Simulation summary

We ran r2SCAN+rVV10 on the (11-22) surface of ThZn2 in P6/mmm and found that its electron work function is 3.52 eV.
We ran DFT-r2SCAN on a (104)-oriented surface of Sc$_{4}$AgCd$_{3}$ in P4/mmm and found that its electron work function is 3.90 eV.
When a (11$\bar{2}$3)-oriented surface of Hf$_{3}$N in R$\bar{3}$c is calculated with r2SCAN+rVV10, the electron work function is 4.04 eV.
We ran DFT-r2SCAN on the (001) surface of La3Al4 in Immm and found that its electron work function is 2.47 eV.
We ran DFT-r2SCAN on the (111) surface of VAl in Cmmm and found that its electron work function is 4.57 eV.
We ran DFT-PBEsol on a (100)-oriented surface of orthorhombic CaVO$_{3}$ in Pnma and found that its electron work function is 3.93 eV.
We ran DFT-r2SCAN on the (111) surface of HfTaAl6 in P4/mmm and found that its electron work function is 4.20 eV.
We ran r2SCAN+rVV10 on a (001)-oriented surface of Sc$_{4}$Ga$_{2}$O in I4/mmm and found that its electron work function is 3.46 eV.
We ran r2SCAN+rVV10 on a (11$\bar{2}$0)-oriented surface of Rh$_{2}$BiSb in P$\bar{6}$m2 and found that its electron work function is 4.72 eV.
When a (22$\bar{1}$)-oriented surface of Fe$_{2}$Al in C2/m is calculated with DFT-r2SCAN, the electron work function is 4.59 eV.
We ran DFT-r2SCAN on a (11$\bar{2}$3)-oriented surface of YScAl in P6$_{3}$/mmc and found that its electron work function is 3.35 eV.
When a (21$\bar{3}$0)-oriented surface of Zr$_{5}$Pb$_{3}$B in P6$_{3}$/mcm is calculated with DFT-r2SCAN, the electron work function is 4.26 eV.
We ran r2SCAN+rVV10 on a (110)-oriented surface of ZrRh$_{3}$B in Pm$\bar{3}$m and found that its electron work function is 4.11 eV.
When a (001)-oriented surface of BiIn$_{3}$Te$_{2}$ in I4/mmm is calculated with r2SCAN+rVV10, the electron work function is 4.34 eV.
We ran DFT-r2SCAN on the (11-2) surface of Nb2NiAs in P21/m (no spin) and found that its electron work function is 4.32 eV.
When a (101)-oriented surface of TiNbAs in Pnma is calculated with DFT-r2SCAN, the electron work function is 3.86 eV.
We ran DFT-r2SCAN on a (110)-oriented surface of La$_{3}$Ni$_{3}$Si$_{7}$ in Amm2 (NM calculation) and found that its electron work function is 3.70 eV.
When a (010)-oriented surface of Sc$_{3}$Mg$_{4}$Al in Immm is calculated with DFT-r2SCAN, the electron work function is 3.67 eV.
We ran DFT-r2SCAN on the (041) surface of BaCaSn2 in Cmcm and found that its electron work function is 2.21 eV.
We ran DFT-r2SCAN on the (131) facet of terbium nickel silicide (TbNi4Si) in #65 (no spin) and found that its electron work function is 4.15 eV.
When a (130)-oriented surface of Ti$_{2}$Zn$_{2}$Al in P4/m is calculated with DFT-r2SCAN, the electron work function is 3.88 eV.
When a (061)-oriented surface of YGe$_{2}$ in Cmmm is calculated with DFT-r2SCAN, the electron work function is 4.30 eV.
When a (10$\bar{1}$0)-oriented surface of La$_{5}$CuPb$_{3}$ in P6$_{3}$/mcm is calculated with DFT-r2SCAN, the electron work function is 3.66 eV.
We ran RPBE on a (11$\bar{3}$)-oriented surface of Ni$_{5}$B$_{2}$ in C2/c (NM calculation) and found that its electron work function is 4.80 eV.
When the (100) surface of CoGaGe in P21/m (no spin) is calculated with DFT-r2SCAN, the electron work function is 4.63 eV.
We ran r2SCAN+U on the (001) surface of LiBa2ScO4 in P4/mmm and found that its electron work function is 1.94 eV.
When a (010)-oriented surface of Sc$_{2}$Zr$_{3}$N$_{4}$ in C2/m is calculated with DFT-r2SCAN, the electron work function is 2.64 eV.
We ran DFT-r2SCAN on a (100)-oriented surface of V$_{5}$Si$_{4}$ in Pnma and found that its electron work function is 4.22 eV.
We ran DFT-r2SCAN on a (210)-oriented surface of Zr$_{2}$Co$_{2}$In in P4/mbm and found that its electron work function is 3.62 eV.
We ran DFT-r2SCAN on the (001) surface of ThMn4Al8 in I4/mmm and found that its electron work function is 3.60 eV.
We ran r2SCAN+rVV10 on a (103)-oriented surface of ZrTa$_{2}$C$_{2}$ in Immm and found that its electron work function is 3.96 eV.
When a (31$\bar{1}$)-oriented surface of Sc$_{3}$Te$_{2}$Se$_{2}$ in C2/m is calculated with DFT-r2SCAN, the electron work function is 3.98 eV.